RbWBr6 [C2/c] by r2SCAN+U+rVV10 => current spin polarization along the optimal direction 0.0 %, maximum altermagnetic spin splitting 0.00 eV, mean altermagnetic spin-splitting energy ⟨ΔE⟩ 0.000 eV, energy of the lowest non-altermagnetic order relative to the lowest altermagnetic order 0.0 meV per magnetic atom
Al1 P4 Sc1 Sr3 [C2] by r2SCAN => atomic volume 26.4 Å³ per atom